DFT results

HfV2O6 (space group C222), no spin by GGA-PBE => D(E) averaged from about 0.2 eV below to about 0.2 eV above E_F 0.697 states/eV per atom, energy difference E − E_FM (reference initialized as FM) 116.8 meV per V atom
PtNi3GeSi3 (space group Pm) by r²SCAN+rVV10 => D(E) averaged from about 0.2 eV below to about 0.2 eV above E_F 0.297 states/eV per atom
Ti2Ta2Co5Ni (space group P4mm) by r²SCAN => D(E) averaged from about 0.2 eV below to about 0.2 eV above E_F 0.846 states/eV per atom, spin polarization P close to the Fermi level 15.75 %, maximum spin magnetic moment on a single atom 1.463 Bohr magnetons
B3AlN2Sb2 (space group P3m1) by DFT-LDA => D(E) averaged from about 0.2 eV below to about 0.2 eV above E_F 0.197 states/eV per atom
Fe3Pd (space group P-6m2) by GGA-PBEsol (remark: doubtful) => D(E) averaged from about 0.2 eV below to about 0.2 eV above E_F 1.300 states/eV per atom, average v_F 2.403 10⁵ m/s, spin polarization P close to the Fermi level 8.92 %, maximum spin magnetic moment on a single atom 2.157 Bohr magnetons
CeZrNi4 (space group F-43m), +1% uniaxial strain along [111] by GGA-PBEsol => D(E) averaged from about 0.2 eV below to about 0.2 eV above E_F 1.494 states/eV per atom, total energy per atom referenced to zero strain 0.768 meV/atom, stress along the uniaxial loading direction (positive for tension) 1.842 GPa
AlAs (space group P63/mmc) by GGA-PBEsol => D(E) averaged from about 0.2 eV below to about 0.2 eV above E_F 0.258 states/eV per atom, average v_F 4.603 10⁵ m/s
hcp Ti by r²SCAN => D(E) averaged from about 0.2 eV below to about 0.2 eV above E_F 0.901 states/eV per atom, average v_F 3.166 10⁵ m/s